Calculated properties

| crystal | symmetry | case | theory | result |
|---|---|---|---|---|
| tetragonal ZnBeGe2N4 | I-4, No. 82 | - | r2SCAN shifted to the HSE06 gap | refractive index in the long-wavelength limit 2.21; optical dielectric constant 4.89; RI at 589 nm 2.27; birefringence in the long-wavelength limit 0.011; birefringence (λ = 589 nm) 0.012; Abbe number 31 |
| orthorhombic EuPtIn | Pnma, No. 62 | - | DFT-r2SCAN | atomic volume 23.4 Å³/atom |
| TaMoB | Cmcm | - | DFT-r2SCAN | atomic volume 12.8 Å³/atom |
| orthorhombic ZrPd3Au2 | Cmmm, No. 65 | - | DFT-r2SCAN | K0 170 GPa |
| CuAu6Zn2 | P42/mnm | - | DFT-r2SCAN | mean Bader charge on copper atoms 0.37 e; mean Bader charge on gold atoms -0.29 e; mean Bader charge on zinc atoms 0.70 e |
| ZrIr | Cmcm | - | DFT-r2SCAN | mean imaginary dielectric constant ε₂ due to interband transitions at wavelengths of 800 to 2500 nm 30 |
| rhombohedral Sc4Ni2RuIn | R-3m, No. 166 | ruthenium-99 Mössbauer spectra | DFT-r2SCAN | ruthenium isomer shift referenced to metallic ruthenium 0.11 mm/s; nuclear quadrupole coupling constant of ruthenium 0.34 mm/s; EFG Vzz (Ru) 4.40 ×10²¹ V/m²; ruthenium electric field gradient (EFG) asymmetry parameter 0.00 |
| monoclinic Ti2PdGe2 | C2/m, No. 12 | - | DFT-r2SCAN | shear modulus of elasticity 51.3 GPa; modulus of elasticity in tension 138 GPa; negative ratio of transverse to axial strain 0.34; mass per unit volume 7.21 g cm⁻³; bulk modulus B 147 GPa; universal elastic anisotropy (AU) 0.96 |
| orthorhombic ordered Rb0.8K0.2Br | Immm, No. 71 | - | DFT-HSE06 | calculated E_gap 5.54 eV |
| Co23B6 | Fm-3m | - | DFT-r2SCAN | unscreened intraband plasma energy 2.90 eV; plasmonic figure of merit −ε′/ε″ at 633 nm 0.23; solar energy absorption of an opaque layer 34 %; T_lum (film thickness 10 nm) 20 %; mean imaginary dielectric constant ε₂ due to interband transitions at wavelengths of 800 to 2500 nm 59 |
| triclinic C18H28Cl4N4O10S2Zn | P-1, No. 2 | - | r2SCAN+rVV10 | Cl 3p electron count per atom (filled states) 5.0; occupied Cl 3p band centre relative to the VBM -2.99 eV |
| NpTa3O10 | Fddd | - | DFT-r2SCAN | atomic volume 13.6 Å³/atom |
| monoclinic Cs2SeS4 | C2/m, No. 12 | - | r2SCAN+rVV10 | EFG Vzz (S) 22.0 ×10²¹ V/m²; sulfur electric field gradient (EFG) asymmetry parameter 0.81; unsigned quadrupole coupling constant (QCC) of S 36.8 MHz; frequency of the uppermost S NQR line 20.3 MHz |
| RbInSb | C2/m | - | r2SCAN+rVV10 | electron effective mass perpendicular to the bc plane 0.13 m_0; effective mass of electrons along the crystallographic b axis 0.13 m_0; c-axis electron effective mass 0.29 m_0 |
| AuSn3Sb2 | Immm | - | r2SCAN+rVV10 | Au 5d projected DOS at the Fermi level (states/eV per Au atom) 0.093; Sn 5s projected DOS at the Fermi level (states/eV per Sn atom) 0.087; Sn 5p projected DOS at the Fermi level (states/eV per Sn atom) 0.41; Sb 5s projected DOS at the Fermi level (states/eV per Sb atom) 0.046; Sb 5p projected DOS at the Fermi level (states/eV per Sb atom) 0.44 |
| orthorhombic YPb2 | Cmcm, No. 63 | - | DFT-r2SCAN | Y 4d projected DOS at the Fermi level (states/eV per Y atom) 0.58; Pb 6s projected DOS at the Fermi level (states/eV per Pb atom) 0.041; Pb 6p projected DOS at the Fermi level (states/eV per Pb atom) 0.33 |